Computed values

compound & space group & theory & onset of direct absorption at 1 per μm [eV] & calculated onset above band gap [eV] & onset of direct absorption at 10 per μm [eV] & direct absorption at 589 nm [per μm] & efficiency of an ideal solar cell 0.5 μm thick by direct absorption [%] \\
\hline
In4 O12 Sn3 & P1 & r2SCAN shifted to the HSE06 gap & 3.12 & 0.37 & 4.13 & 0.00 & 4.0 \\
Ag2 Cl5 Rb3 & Immm & r2SCAN+rVV10 shifted to the HSE06 gap & 4.53 & 0.90 & 5.75 & 0.00 & 0.0 \\
hexagonal LiAl$_{2}$(OH)$_{6}$Cl & - & r2SCAN+rVV10 shifted to the HSE06 gap & 6.74 & 0.07 & 7.33 & 0.00 & 0.0 \\
Ag1 O3 Ta1 & R-3c & r2SCAN shifted to the HSE06 gap & 3.52 & 0.11 & 4.00 & 0.00 & 1.1 \\
F5 K1 O1 Rb2 Ti1 & I4mm & r2SCAN shifted to the HSE06 gap & 6.28 & 0.09 & 7.03 & 0.00 & 0.0 \\
Cs1 Mn1 O8 Se2 & C2/m & r2SCAN shifted to the HSE06 gap & 4.37 & 1.55 & 4.41 & 0.00 & 0.1 \\
Cd2 K2 O6 Te1 & C2/m & r2SCAN shifted to the HSE06 gap & 4.15 & 0.79 & 4.91 & 0.00 & 0.2 \\
β-V$_{2}$O$_{5}$ & - & r2SCAN+rVV10 shifted to the HSE06 gap & 3.21 & 0.32 & 3.36 & 0.00 & 2.4 \\